{"compound": "CdGaAlSeS2Te", "space_group": "P1", "method": "DFT-HSE06", "remark": "doubtful", "reciprocal of the direction-averaged inverse hole effective mass [m_e]": 0.471}
{"compound": "tetragonal Ba3 Cu2 O5 Sc2 Se2", "space_group": "I4/mmm, no. 139", "method": "DFT-r2SCAN", "remark": "without LO-TO splitting", "highest optical phonon frequency at Γ [cm-1]": 720}
{"compound": "monoclinic Pb5 Se6 Zn1", "space_group": "C2/m, no. 12", "method": "DFT-r2SCAN", "density ρ [g/cm^3]": 7.842, "average nearest-neighbour interatomic distance [Å]": 2.852, "a [Å]": 7.460, "unit-cell parameter b [Å]": 12.71, "c-axis lattice parameter [Å]": 7.470, "β (conventional cell) [degrees]": 109.7}
{"compound": "orthorhombic Au6 Ca2 Li1 Mg3", "space_group": "Cmmm, no. 65", "method": "DFT-r2SCAN", "density of states N(E) averaged over approximately E_F ± 0.4 eV [states/eV per atom]": 0.327, "ω_max(Γ) of the simulation cell [cm-1]": 273.9}